Simulation summary

tolbachite (CuCl2) (space group C2/m), nanosheet, 3 layers | r²SCAN+D3(BJ) | average nearest-neighbor distance: 2.277 Å | thickness t measured between outermost atomic centres: 14.23 Å | mean interlayer distance: 5.753 Å
ε-Fe, (10-11) surface, 11.2 Å film | PBE (remark: doubtful) | average nearest-neighbor distance: 2.361 Å | slab thickness between the outermost nuclei: 9.479 Å | shortest interatomic contact: 2.299 Å
w-BN, (11-20) surface, 6.4 Å film | PBE | average nearest-neighbor distance: 1.496 Å | slab thickness between the outermost nuclei: 5.033 Å | shortest interatomic contact: 1.417 Å
Mg4Se3Te (space group Cm), (010) surface, 4.3 Å film | PBEsol | average nearest-neighbor distance: 2.526 Å | slab thickness between the outermost nuclei: 3.198 Å | shortest interatomic contact: 2.493 Å